PBE+D3 run on 3C-GaP finished: polycrystalline longitudinal sound velocity = 5.951 km s⁻¹, aggregate shear-wave velocity VS = 3.523 km s⁻¹, elastic Debye temperature θD = 422.2 K [experimental value: longitudinal speed of sound = 6.32 km/s (298 K), transverse speed of sound = 3.75 km/s, Debye temperature = 450 K (zincblende)]